Computed values

[r2SCAN meta-GGA] ZnMoN₂ (P3m1, No. 156): volume = 10.1 Å³ per atom
[revPBE0] TiMnRhGe (F4̄3m, No. 216): volume = 13.2 Å³ per atom
[HSE06 hybrid DFT] Pt₂Al₃ (P3̄m1, No. 164): volume = 15.9 Å³ per atom
[Stillinger-Weber (force field)] Cd4Zn2S3Te3 (Cm), -0.5% biaxial strain in the (001) plane: volume = 26.9 Å³ per atom
[MACE-MPA-0 (machine-learned potential)] Co12Ag3Pd (P-6m2): volume = 12.7 Å³ per atom
[HSE06 hybrid DFT] La₄SbP₂Te (P2/m, No. 10): volume = 30.7 Å³ per atom
[r2SCAN meta-GGA] Al₄ZrGeO₁₀ (Amm2, No. 38): volume = 10.5 Å³ per atom
[HSE06 hybrid DFT] BaMoS₄ (I4₁/a, No. 88): volume = 28.6 Å³ per atom